First-principles data

| formula | symmetry | system | measured | method | result |
|---|---|---|---|---|---|
| NiAs-type baria | P6_3/mmc | - | BaO (phase not stated): band gap = 3.98 eV (2 K, direct, at X) | DD-PBE0 | calculated band gap 4.3 eV |
| Pd2NiSn4 | R-3m | uniaxial [1-100] strain of +1.5% | - | DFT-HSE06 | volume per atom 20 Å^3/atom |
| Sc2Ti2O7 | Fd-3m | - | - | CHGNet 0.3.0 (machine-learned potential) | longitudinal wave velocity of the polycrystalline aggregate 8.082 km/s; polycrystalline transverse sound velocity 4.051 km/s; Debye temperature ΘD from the average sound velocity 609.7 K |
| C5FeSe5 | C2/c | - | - | DFT (LDA) | calculated band gap 1.6 eV |